DFT results

Q: What does r²SCAN give for orthorhombic TaNbRuPt (space group Pmmm, orthorhombic)?
A: The density of states at the Fermi energy including spin-orbit interaction is 0.77 per eV per atom and the atomization energy per atom with SOC is 6.77 eV/atom.

Q: What does r²SCAN give for orthorhombic La<sub>2</sub>RhAu<sub>3</sub> (space group Pmm2, orthorhombic)?
A: The density of states at the Fermi energy including spin-orbit interaction is 0.55 per eV per atom.

Q: What does r²SCAN give for orthorhombic Ta<sub>3</sub>Nb<sub>13</sub> (space group Amm2, orthorhombic)?
A: The density of states at the Fermi energy including spin-orbit interaction is 1.36 per eV per atom and the atomization energy per atom with SOC is 6.57 eV/atom.

Q: What does r²SCAN give for orthorhombic RhPtB (space group Pmn2<sub>1</sub>, orthorhombic)?
A: The density of states at the Fermi energy including spin-orbit interaction is 0.33 per eV per atom and the atomization energy per atom with SOC is 5.85 eV/atom.

Task: estimate the r²SCAN result for orthorhombic NbNiPt<sub>2</sub> (space group Pmmn, orthorhombic).
Answer: density of states at the Fermi energy including spin-orbit interaction 0.50 per eV per atom and atomization energy per atom with SOC 5.94 eV/atom

Task: estimate the r²SCAN result for cubic La<sub>6</sub>Sn<sub>2</sub>CO (space group Fm-3m, cubic).
Answer: density of states at the Fermi energy including spin-orbit interaction 0.57 per eV per atom

Q: What does r²SCAN give for rhombohedral Ni<sub>4</sub>Sb<sub>3</sub>Te<sub>5</sub> (space group R3, rhombohedral)?
A: The density of states at the Fermi energy including spin-orbit interaction is 0.52 per eV per atom.

Q: What does r²SCAN give for cubic Ni<sub>3</sub>AuC (space group Pm-3m, cubic)?
A: The density of states at the Fermi energy including spin-orbit interaction is 0.57 per eV per atom.

Q: What does r2SCAN+rVV10 give for monoclinic SnTe<sub>5</sub> (space group P2/m, monoclinic)?
A: The density of states at the Fermi energy including spin-orbit interaction is 0.41 per eV per atom.

Q: What does r²SCAN give for monoclinic K<sub>2</sub>Pd<sub>2</sub>PaS<sub>4</sub> (space group C2/m, monoclinic)?
A: The density of states at the Fermi energy including spin-orbit interaction is 0.18 per eV per atom.

Q: What does r²SCAN give for cubic Fr<sub>2</sub>AgPbF<sub>6</sub> (space group Fm-3m, cubic)?
A: The density of states at the Fermi energy including spin-orbit interaction is 0.16 per eV per atom.

Q: What does r²SCAN give for monoclinic Ni<sub>2</sub>SbTe<sub>3</sub> (space group C2/m, monoclinic)?
A: The density of states at the Fermi energy including spin-orbit interaction is 0.58 per eV per atom.

Q: What does r²SCAN give for CaNpP2 (space group R-3m)?
A: The density of states at the Fermi energy including spin-orbit interaction is 0.53 per eV per atom.

Q: What does r²SCAN give for Sr2IrSn2 (space group C2/m)?
A: The density of states at the Fermi energy including spin-orbit interaction is 0.55 per eV per atom.

Q: What does r²SCAN give for tetragonal AcMgSnH (space group P4/nmm, tetragonal)?
A: The density of states at the Fermi energy including spin-orbit interaction is 0.04 per eV per atom.

Task: estimate the r²SCAN result for triclinic Pt<sub>2</sub>O<sub>3</sub>F<sub>2</sub> (space group P-1, triclinic).
Answer: density of states at the Fermi energy including spin-orbit interaction 0.16 per eV per atom and atomization energy per atom with SOC 3.80 eV/atom

Task: estimate the r²SCAN result for tetragonal Rh<sub>2</sub>AgSn<sub>2</sub> (space group P4/mbm, tetragonal).
Answer: density of states at the Fermi energy including spin-orbit interaction 0.31 per eV per atom

Q: What does r²SCAN give for Nb6VW2 (space group C2/m)?
A: The density of states at the Fermi energy including spin-orbit interaction is 1.09 per eV per atom and the atomization energy per atom with SOC is 6.42 eV/atom.

Task: estimate the r²SCAN result for orthorhombic Ca<sub>11</sub>Au<sub>4</sub>Sn<sub>9</sub> (space group Cmmm, orthorhombic).
Answer: density of states at the Fermi energy including spin-orbit interaction 0.37 per eV per atom

Q: What does r²SCAN give for monoclinic Zr<sub>6</sub>Ir<sub>2</sub>N (space group P2<sub>1</sub>/c, monoclinic)?
A: The density of states at the Fermi energy including spin-orbit interaction is 0.74 per eV per atom and the atomization energy per atom with SOC is 6.58 eV/atom.

Task: estimate the r2SCAN+rVV10 result for Rb3PtP2 (space group C2/c).
Answer: density of states at the Fermi energy including spin-orbit interaction 0.13 per eV per atom and atomization energy per atom with SOC 3.03 eV/atom

Task: estimate the r²SCAN result for YScRhPt (space group P4mm).
Answer: density of states at the Fermi energy including spin-orbit interaction 0.49 per eV per atom and atomization energy per atom with SOC 5.72 eV/atom

Q: What does r²SCAN give for trigonal SrZrPd<sub>2</sub>Sb<sub>2</sub> (space group P-3m1, trigonal)?
A: The density of states at the Fermi energy including spin-orbit interaction is 0.48 per eV per atom.

Q: What does r2SCAN+rVV10 give for hexagonal SrPtSb (space group P6<sub>3</sub>/mmc, hexagonal)?
A: The density of states at the Fermi energy including spin-orbit interaction is 0.55 per eV per atom.